{"compound": "unsupported 10-cation-layer (111) slab cleaved from ferroelectric o-Hf0.5Zr0.5O2 (Pca21)", "system": "P ∥ c, alternating Hf/Zr planes, unpassivated", "method": "one-shot HSE06 on r2SCAN+rVV10 orbitals and geometries", "remark": "not checked against measurements", "relative energy of the parent bulk polymorph, referenced to bulk monoclinic P21/c [meV per cation]": 66.1}